Simulation summary

borophosphosilicate glass with three B and two P to 14 Si (modelled as Si28B6P4O75), reaction B-O + H2S → B-SH + H-O of one molecule with one B-O bond, at the bond with the lowest transition state found / PBE0-D3(BJ) on r2SCAN+rVV10 geometries (remark: barely checked against measurements; the glass is a bond-switching model; probably about 0.2 eV too low, to judge by coupled cluster on molecules; the attacked bond doesn't fully break; a higher saddle may lie on the way) / ΔE‡ relative to the molecule's lowest minimum beside the bond 1.51 eV
loss of one H atom from adsorbed N2H4 to the Ir(111) surface, leaving NH2NH* and H*, at a fluorine precoverage of 7.8 atoms per nm², slab area 1.03 × 10⁻¹⁴ cm² per cell / rev-vdW-DF2 (remark: not checked against measurements) / reaction energy relative to isolated adsorbed species, without coadsorbate interactions 0.67 eV
monoclinic ZrO2, Sc replacing Zr paired with an O vacancy, charge 0, spin 1/2, on the O site with 3 Zr at a mean 2.09 Å, about C1 symmetry, nucleus: O with 2 Zr at 2.03 to 2.06 Å and 1 Sc at 2.13 Å, 3.62 Å from the atom with the most spin / r2SCAN on HSE06 geometries / ¹⁷O quadrupolar coupling constant CQ 0.85 MHz / spin-up minus spin-down electron count in the atom's Voronoi cell 0.033 electrons
an O vacancy near the interface of amorphous HfO2 on monolayer WS2, 3.2 Å into the amorphous HfO2 from interface 1, total charge 0, reaction: among the atoms of the O vacancy + H2, a step that breaks Hf-H and forms Hf-H / HSE06+D3(BJ) (remark: one path at one site in one model; a more direct path may be much lower; a doubtful saddle; no saddle lies above both ends; not checked against measurements) / reverse barrier 1.39 eV
an antiparallel bilayer of CdI2-type ZnBr2 on SnSe2 sliding from AbC AcB to AbC BaC stacking, sites lettered from the bottom, anions in capitals, strained to a common lattice / r2SCAN+rVV10 (remark: not checked against measurements; rough, as the fitted sliding curve is poor; the shear stress is rough) / maximum interlayer shear stress for sliding out of AbC AcB stacking 253 MPa
perovskite-phase BaZrO3 with Al occupying 1 of the Zr sites and F occupying 1 of the O sites in 8 formula units, zero-stress geometry in P4, lowest-energy atomic arrangement found, axes chosen so that apc ≤ bpc ≤ cpc / LDA (remark: the same calculation in r2SCAN+rVV10 missed its lab check; its symmetry isn't settled) / polar soft-mode frequency ωSM along a 117 cm^-1 / frequency of the b-polarised soft phonon 117 cm^-1 / polar soft-mode frequency ωSM along c 105 cm^-1 / proportion of the ionic dielectric response along a arising from the soft phonon 0.16 / b-axis soft-mode contribution normalized to the b-axis ionic dielectric constant 0.16 / relative weight of the soft mode in the phonon part of the permittivity (E ∥ c) 0.25
anatase TiO2 (I41/amd) with a 3.12% Hf fraction on the Ti sublattice (9.1×10²⁰ cm⁻³), periodic charge-neutral doping, pristine r2SCAN lattice constants, SOC not included / LAK on r2SCAN geometries (remark: not checked against measurements) / number of free carriers per dopant atom in the host bands 0.00
reaction TaCl* → Ta* + Cl* on Al-terminated Al3Ta(110) precovered with 8.6 C per nm², slab area 1.4 × 10⁻¹⁴ cm² per cell / optB88-vdW//rev-vdW-DF2 (remark: the same calculation in rev-vdW-DF2 missed its lab check on clean surfaces' barriers; the surface itself rearranges; the layer has a lower arrangement that the search missed; the saddle has no imaginary mode on a rigid slab; may include a further rebuilding of the surface) / forward activation barrier from the adsorbed reactant 0.82 eV
3C-SiC [F-43m], Au replacing Si, 3C polytype, charge 0, spin 3/2, about Td symmetry, nucleus: Au with 4 C at 2.12 to 2.13 Å, part of the defect and with the most spin / PBEsol on HSE06 geometries / spin-up minus spin-down electron count in the atom's Voronoi cell 0.531 electrons
GaSb-I, O replacing Sb, charge +1, C3v symmetry, local vibrational mode: the 2nd highest of 3 / HSE06 at r2SCAN's lattice / harmonic vibrational frequency (64-site supercell, single k-point) 275 cm^-1
alpha-Al2O3, F replacing O paired with Zn replacing Al, charge +1, spin 1/2, about C1 symmetry, nucleus: Al with 6 O at 1.85 to 1.95 Å, 1.95 Å from the atom with the most spin / r2SCAN on HSE06 geometries (remark: the isotropic part lacks core polarization) / isotropic hyperfine parameter a for ²⁷Al -13.3 MHz / ²⁷Al dipolar hyperfine coupling b (A∥ = a_iso + 2b) 0.64 MHz
2H-WSe2 (space group P63/mmc) with O replacing 1% of the Se atoms (3.2×10²⁰ cm⁻³), layered bulk, neutral dopants in a periodic supercell, undoped r2SCAN+rVV10 lattice parameters, without SOC / r2SCAN on r2SCAN+rVV10 geometries (remark: not checked against measurements) / conduction-band velocity normalised to the undoped value, after correction for supercell folding, at the energy to which one electron per dopant would fill the band 0.97 / fraction of spectral weight remaining in the unfolded conduction band at the one-electron-per-dopant filling level 98 % / relative O weight in conduction-band states at the one-electron-per-dopant filling level 0.2 % / fraction of the conduction band on the replaced host atom prior to doping, at the filling level for one electron per dopant 0.3 %
α-GaN, As replacing N paired with Ca replacing Ga, charge-state-specific ground-state geometry / HSE06 (remark: not checked against measurements) / ΔEf (q = +2, EF = E_VBM) at a hydrostatic volume change ΔV/V0 = -1.5% 467 meV / ΔEf (q = +2, EF = E_VBM) at a hydrostatic volume change ΔV/V0 = +1.5% -466 meV / formation enthalpy change of the defect in charge state +2 with -2% equibiaxial strain in the (001) plane, Fermi energy at the valence-band edge 808 meV / formation enthalpy change of the defect in charge state +2 with +2% equibiaxial strain in the (001) plane, Fermi energy at the valence-band edge -724 meV / change in defect formation energy at -1% strain under uniaxial stress along [100] for charge state +2, most favorable orientation, Fermi level at the VBM 114 meV / change in defect formation energy at +1% strain under uniaxial stress along [100] for charge state +2, most favorable orientation, Fermi level at the VBM -165 meV
diamond cubic Si [Fd-3m], Rh on Si's site, neutral, 1 unpaired electron / PBEsol (partly with r2SCAN force constants) + T-matrix (remark: not checked against measurements; leaves out scattering by the defect's spin or reorientation; rough, as its electronic state depends on the k-points) / lowest resonance frequency in phonon scattering from the phase shifts, including broad resonances 1.8 THz
anatase (TiO2), Sn replacing Ti, spin-polarized, total moment 1 μB at charge state +1 and 0 μB at charge state 0 / HISS (remark: the host also self-traps holes; such values missed their lab check) / vertical absorption energy for exciting a valence band electron to the defect at charge +1 2.67 eV
SiO2/4H-SiC structure with polar interfaces, C atom (bonded to 1 H at 1.08 Å and 3 Si at 1.85 to 1.86 Å; bonded to the added H; 3.9 Å into the 4H-SiC from the interface at the Si face (0001) of 4H-SiC) at a Si vacancy with added 3 H (charge -1; 3.4 Å into the 4H-SiC from the interface at the Si face (0001) of 4H-SiC) in a stack / HSE06 (remark: one small model of the interface) / ground-state IAO charge of C -1.00 e